First-principles data

Br4Cs2Pb in I4/mmm
functional: r2SCAN+rVV10
volume per atom: 43.8 Å3/atom

Hg3CdS4 in I-42m
functional: AFQMC on cohesion (against r2SCAN+rVV10)
change in cohesive energy on going from DFT to auxiliary-field QMC: -0.10 eV/atom

(010)-oriented Ca3Hf4O12Sr surface in Pm
functional: r2SCAN meta-GGA
surface energy per unit area: 1.32 J/m2

(310)-oriented spinel MgS4Sc2 surface
functional: r2SCAN meta-GGA
surface energy per unit area: 0.78 J/m2

AlCu3S4 in I-42m
functional: HSE06 hybrid DFT
calculated band gap: 0.00 eV

(100)-oriented BeGe2N4Zn surface in I-4
functional: r2SCAN meta-GGA
surface energy per unit area: 2.51 J/m2

BaO8V3 in P21/m
functional: HSE06 hybrid DFT
formation energy: -2.69 eV/atom

Ba(ClO3)2·H2O in C2/c
functional: diffusion Monte Carlo on cohesion (with LDA's fixed nodes)
DMC cohesive energy: 3.21 eV/atom